DFT results

PBE gives the (11-20) Ni2Al5 surface (space group #166) (film thickness 4.3 Å) a mean distance to the nearest neighbour of 2.491 Å, a distance between the film's outermost nuclei of 2.947 Å and a shortest distance between two atoms of 2.396 Å.
PBE gives the (100) surface of Pd2GeSi (space group Pmma) (9.8 Å film) a mean distance to the nearest neighbour of 2.491 Å, a distance between the film's outermost nuclei of 7.730 Å and a shortest distance between two atoms of 2.404 Å.
PBE gives the (110) surface of HfZr2CN2 (space group I4mm) (9.2 Å film) a mean distance to the nearest neighbour of 2.206 Å, a distance between the film's outermost nuclei of 7.102 Å and a shortest distance between two atoms of 2.100 Å.
PBEsol predicts that the (001) surface of W3Ge2Si4 (space group C2/m) (4.5 Å film) has a mean distance to the nearest neighbour of 2.500 Å, a distance between the film's outermost nuclei of 3.456 Å and a shortest distance between two atoms of 2.453 Å.